DFT results

GeSi (R-3m) by DFT-r2SCAN -> density 3.92 g cm⁻³, energy relative to competing phases 9 meV per atom, crystal binding energy relative to isolated atoms 4.26 eV/atom
TlAgMgCdSe4 (P3m1) by DFT-r2SCAN -> density 5.82 g cm⁻³, energy relative to competing phases 145 meV per atom, crystal binding energy relative to isolated atoms 2.77 eV/atom